* SrGe deposited on ZnO(0001): r2SCAN interfacial energy per unit area (γ_int) -1.05 J m-2
* monolayer BiOI on HfSiS: r²SCAN+rVV10 with HSE06 band edges (remark: this method failed a lab check: a barrier's change between two contacts, against spectra) n-type barrier height -0.106 eV
* trirutile Fe2LiF6 (P42nm): r²SCAN+U shifted to the HSE06 gap optical absorption edge at 10 μm⁻¹ (direct transitions only) 3.55 eV
* LiGaW2O8 (P2/c), N on O's site, site 4g at 0.39 0.12 0.91, in the growth that favours it most: r²SCAN with HSE06 band edges formation energy (charge +2, Fermi level at VBM) -0.27 eV
* Hf4Co2IrCu (R-3m): r2SCAN principal component of the electric field gradient at the iridium site -1.54 ×10²¹ V/m², EFG asymmetry parameter η at the Ir site 0.00
* CaS(100) (Fm-3m) covered by Pb2ZrTiO6(110) (I4mm) [perovskite (100)]: r²SCAN+rVV10 with HSE06 band edges (remark: this method missed its lab check) conduction band offset (Pb2ZrTiO6 relative to CaS) -1.30 eV
* FeSi-type osmium monosilicide (P213): r2SCAN root-mean-square displacement of Os along one axis at 0 K 0.026 Å, root-mean-square displacement of Si along one axis at 0 K 0.044 Å
* orthorhombic Pd3Cu3Au2 intermetallic (Pmmm): r2SCAN principal component of the electric field gradient at the gold site 7.28 ×10²¹ V/m², EFG asymmetry parameter η at the Au site 0.81, Au NQCC (absolute value) 96.3 MHz, Au NQR frequency ν_NQR (highest line) 53.2 MHz
* orthorhombic HfAu4 intermetallic (Pnma): r2SCAN principal component of the electric field gradient at the hafnium site -3.91 ×10²¹ V/m²
* orthorhombic nickel iridium silicide (Ni3IrSi2) (Pmc21), 193Ir Mössbauer spectrum: r2SCAN ΔEQ(Ir) 0.31 mm/s, principal component of the electric field gradient at the iridium site 1.74 ×10²¹ V/m², EFG asymmetry parameter η at the Ir site 0.95
* SrPtIO6 (P312): r2SCAN mean atomic volume 14.7 A^3/atom
* ZnIrAsO6 (P-31c): r2SCAN principal component of the electric field gradient at the iridium site 5.69 ×10²¹ V/m², EFG asymmetry parameter η at the Ir site 0.00
* monoclinic VTeI (P21/m): r²SCAN + SOC magnetic anisotropy energy density 0.085 MJ/m³, magnetocrystalline anisotropy (MCA) 0.046 meV per magnetic atom
* ZrNbCr (Imma): r²SCAN + SOC magnetic anisotropy energy density 0.036 MJ/m³, magnetocrystalline anisotropy (MCA) 0.012 meV per magnetic atom
* NbIrB3 (Cmcm): r2SCAN Ir NQCC (absolute value) 219 MHz, Ir NQR frequency ν_NQR (highest line) 114 MHz
* Ti5Mn4Au (P4/mmm): r2SCAN energy above hull (E_hull) 40 meV per atom